With DFT (r2SCAN), we obtain for cubic CeP₂O₇ a density of 3.01 g/cm³, an energy above competing phases of 8 meV/atom and a cohesive energy of 5.85 eV/atom.
With r2SCAN+rVV10, we obtain for Ba₂ZnPN [#12] a density of 4.86 g/cm³ and a cohesive energy of 3.75 eV/atom.